Calculated properties

crystal, symmetry, system, functional, density of states within about 0.4 eV of the Fermi level [states/eV per atom], spin polarisation near the Fermi level [%], net spin moment of the cell [μB], largest spin moment on one atom [μB]
MnNi5Sb, P4/mmm, "neutral Sb vacancy, 28-atom cell", DFT-PBEsol, 1.196, 20.69, 15.91, 2.992